DFT results

Q: What does r²SCAN give for monoclinic Pt5Rh (C2/m, no. 12)?
A: The volume per atom is 15.0 Å³ per atom.

Task: estimate the r²SCAN result for cubic F6NaTa (Fm-3m, no. 225).
Answer: formation energy from the elements -3.47 eV/atom